First-principles data

a-InGaZnO₄ (low density, 5.53 g/cc), H atom (neighbours Ga at 1.58 Å (which has 3 O); nearest O at 2.44 and 2.61 Å) at an O vacancy holding one H (charge 0; as H on metal; the missing O was bonded to 1 In, 2 Ga and 1 Zn; nearest metals Ga at 1.8 Å, In at 2.5 Å, Ga at 2.6 Å, Zn at 2.6 Å and Zn at 3.3 Å) | HSE06 on r²SCAN geometries (remark: not checked against measurements; a learned potential made the glass; it may ionize in a larger cell; this form is never the stable one in HSE06) | A_iso(¹H): 11.1 MHz | smallest-magnitude principal value of the ¹H hyperfine tensor: 9.1 MHz | ¹H hyperfine interaction along the principal axis of second-strongest coupling: 10.0 MHz | ¹H A-tensor principal value (largest by absolute value): 14.1 MHz